Simulation summary

monoclinic BiSeI in P2_1/m, no. 11 | HSE06+D3 | avg. NN distance at the I site (3 neighbors): 3.266 Å
monoclinic MnGeI4 in C2/m, no. 12 | r2SCAN+rVV10 | avg. NN distance at the I site (3 neighbors): 2.948 Å
monoclinic C16H24I4CuN2 in C2, no. 5 | HSE06+D3 | avg. NN distance at the I site (3 neighbors): 2.686 Å